Simulation summary

PBEsol+DMFT gives FePd8 in I4/mmm (on the lattice of FeCo8) a largest lasting magnetic moment of any d shell in the paramagnetic regime of 2.701 μB and a largest instantaneous d-electron local moment of 2.874 μB.
PBEsol+DMFT gives PtPdGe2 in Pmn21, #31 a largest lasting magnetic moment of any d shell in the paramagnetic regime of 0.000 μB, a largest instantaneous d-electron local moment of 0.777 μB and a mass enhancement m*/m of 1.008.
PBEsol+DMFT predicts that α-Fe2O3 in R-3c has a largest lasting magnetic moment of any d shell in the paramagnetic regime of 4.714 μB and a largest instantaneous d-electron local moment of 4.740 μB.
PBEsol+DMFT predicts that V6GeSn in Pm-3, #200 (at 6 GPa) has a largest lasting magnetic moment of any d shell in the paramagnetic regime of 0.341 μB, a largest instantaneous d-electron local moment of 1.907 μB and a mass enhancement m*/m of 1.340.
PBEsol+DMFT predicts that CoPt3 in Cmmm, #65 has a largest lasting magnetic moment of any d shell in the paramagnetic regime of 1.785 μB and a largest instantaneous d-electron local moment of 1.961 μB.
PBEsol+DMFT gives PdS2 in Pnnm (+1.2% biaxial strain in the (100) plane) a largest lasting magnetic moment of any d shell in the paramagnetic regime of 0.113 μB, a largest instantaneous d-electron local moment of 0.910 μB and a mass enhancement m*/m of 1.151.
PBEsol+DMFT predicts that TiInBr6 in R-3, #148 has a largest lasting magnetic moment of any d shell in the paramagnetic regime of 0.652 μB, a largest instantaneous d-electron local moment of 1.482 μB and a mass enhancement m*/m of 1.823.
PBEsol+DMFT predicts that AuCuBr6 in R-3 has a largest lasting magnetic moment of any d shell in the paramagnetic regime of 0.003 μB and a largest instantaneous d-electron local moment of 0.239 μB.